DFT results

| Crystal | Symmetry | System | Theory | Result |
|---|---|---|---|---|
| ordered Al0.75In0.25Se | Cm | - | r2SCAN+D3(BJ) | mean distance from In to its 4 nearest neighbours 2.632 Å; mean distance from Al to its 4 nearest neighbours 2.489 Å |
| Rb3KZn2Pb2 | Pm | - | PET-OMat-S (machine-learned potential) | volume 41.7 Å³ per atom |
| SrAuAs | P63/mmc | neutral As vacancy (V_As), 24-atom supercell | r2SCAN | mean outward shift of the defect site's first shell of neighbours 0.006 Å; largest shift of a host atom 0.027 Å |
| AgIn4SbSe8 | R3m | neutral Se vacancy (V_Se) (next to 3 In and 1 Sb), 28-atom supercell | N12 | density of states within about 0.4 eV of the Fermi level 0.109 states/eV per atom |